Computed values

CuNb$_2$Ti in P4/nmm, no. 129; r2SCAN; net spin moment: 0.00 μB per atom
Zr$_{24}$CrAl$_3$N$_{32}$ in I4/mmm, no. 139; r2SCAN (remark: the magnetic order is undecided); net spin moment: 0.05 μB per atom
Ga$_6$CdAs$_4$Se$_4$ in F$\bar{4}$3m, no. 216; r²SCAN+rVV10; net spin moment: 0.00 μB per atom
Mg$_3$B$_2$ in R$\bar{3}$m, no. 166; r²SCAN+rVV10; net spin moment: 0.00 μB per atom